Simulation summary

With PBEsol, we obtain for SrLa3Al8 (#156) a resistivity at 300 K of 66.1 μΩ cm.

Calculations on ScZr3Ge2 (#115) with vdW-DF-C09 yield a density of states within about 0.2 eV of the Fermi level of 0.815 states/eV per atom.